Simulation summary

Formula	Symmetry	Functional	Magnetization M [μ_B/atom]
La9Al5Se21	R3, rhombohedral	HSE06	0.0
Sc6FeSb2	P-62m, hexagonal	PBEsol	0.0